First-principles data

According to GGA-PBE, a sheet of HfZrTiSe6 (+1.2% biaxial strain in its plane) has an E_vac − E_VBM of 5.50 eV.
At the GGA-PBE level, a two-dimensional crystal of ordered W0.75Mo0.25S2 shows an E_vac − E_VBM of 5.65 eV.
According to GGA-PBE, a two-dimensional crystal of Ba3 O6 S1 has an E_vac − E_VBM of 4.41 eV.
According to GGA-PBEsol, a two-dimensional crystal of Bi1 Sb1 Te3 has an E_vac − E_VBM of 5.17 eV.
At the PBEsol+U level, a sheet of VS2 (+3% biaxial strain in its plane) shows an E_vac − E_VBM of 6.70 eV.
At the GGA-PBEsol level, a two-dimensional crystal of Bi2Te3 (bismuth telluride) shows an E_vac − E_VBM of 5.39 eV.
According to GGA-PBEsol, a two-dimensional crystal of Sb1 Sc1 Sn1 Te4 (remark: doubtful) has an E_vac − E_VBM of 5.59 eV.
At the GGA-PBEsol level, a two-dimensional crystal of GaTe (gallium telluride) (+2.4% in-plane biaxial strain) shows an E_vac − E_VBM of 5.26 eV.
According to r²SCAN, a two-dimensional crystal of HfZrSnS6 (hafnium zirconium tin sulfide) has an E_vac − E_VBM of 6.98 eV.
According to rev-vdW-DF2, a two-dimensional crystal of ordered Sn0.5Ge0.5Te has an E_vac − E_VBM of 4.65 eV.
According to HSE, a sheet of WS2 (+2% biaxial strain in its plane) has an E_vac − E_VBM of 6.22 eV.
At the LDA level, a two-dimensional crystal of SnS2 (tin sulfide) shows an E_vac − E_VBM of 6.87 eV.
At the r²SCAN level, a two-dimensional crystal of HfS2 (hafnium sulfide) shows an E_vac − E_VBM of 6.73 eV.
According to rev-vdW-DF2, a two-dimensional crystal of Bi1 In2 Sb1 Se3 Te3 (remark: doubtful) has an E_vac − E_VBM of 5.64 eV.
According to MS2, a two-dimensional crystal of SnO (tin oxide) (uniaxially strained by +3% along a shortest lattice vector, transverse dimensions unchanged) has an E_vac − E_VBM of 5.67 eV.
At the RPBE+D3+SOC level, a two-dimensional crystal of GaS (gallium sulfide) shows an E_vac − E_VBM of 6.19 eV.
According to r²SCAN, a two-dimensional crystal of As5 Bi1 Se2 Te7 (lattice parameters set to BiSb5Se2Te7 values) has an E_vac − E_VBM of 5.47 eV.
At the WC level, a two-dimensional crystal of Bi1 Sb1 Sc2 Se4 Te2 (+1% in-plane biaxial strain) (remark: doubtful) shows an E_vac − E_VBM of 4.49 eV.
At the GGA-PBEsol level, a sheet of Sb4S3SeTe2 (+1% uniaxial strain along a shortest lattice vector) (remark: doubtful) shows an E_vac − E_VBM of 5.23 eV.
At the HSE level, a two-dimensional crystal of Hf6 S10 Se1 Te1 (+2% in-plane biaxial strain) shows an E_vac − E_VBM of 6.37 eV.
According to GGA-PBEsol, a two-dimensional crystal of ordered PtS1.5Se0.5 (remark: doubtful) has an E_vac − E_VBM of 5.88 eV.
At the GGA-PBEsol level, a two-dimensional crystal of S3 Sb2 (-0.75% in-plane biaxial strain) shows an E_vac − E_VBM of 5.35 eV.
At the HSE06@PBE level, a two-dimensional crystal of BiCl3 (bismuth chloride) shows an E_vac − E_VBM of 8.32 eV.
According to r²SCAN, a two-dimensional crystal of Sb1 Sc1 Te3 has an E_vac − E_VBM of 5.44 eV.
According to GGA-PBEsol, a two-dimensional crystal of MoS2 (molybdenum sulfide) (uniaxial strain of +1.6% in the sheet plane, transverse to the shortest primitive vector, no Poisson relaxation) has an E_vac − E_VBM of 5.95 eV.
At the GGA-PBE level, a two-dimensional crystal of Hf1 S1 Se1 (+1.6% in-plane biaxial strain) shows an E_vac − E_VBM of 6.01 eV.
According to HSE06@PBE, a two-dimensional crystal of Ge1 S1 (+3% in-plane biaxial strain) has an E_vac − E_VBM of 5.65 eV.
At the r²SCAN level, a two-dimensional crystal of V2O5 (vanadium oxide) (uniaxial strain of +3% parallel to the shortest primitive vector) shows an E_vac − E_VBM of 9.12 eV.
According to r2SCAN+rVV10, a sheet of MoWS2Te2 (remark: doubtful) has an E_vac − E_VBM of 4.56 eV.
At the r²SCAN level, a sheet of Ti2Se3S shows an E_vac − E_VBM of 6.60 eV.
At the LAK level, a two-dimensional crystal of Ge1 S1 Se1 Sn1 (+4% in-plane biaxial strain) (remark: doubtful) shows an E_vac − E_VBM of 5.21 eV.
At the r²SCAN level, a two-dimensional crystal of AgBiCl4 (silver bismuth chloride) (lattice parameters set to NaBiCl4 values) shows an E_vac − E_VBM of 6.47 eV.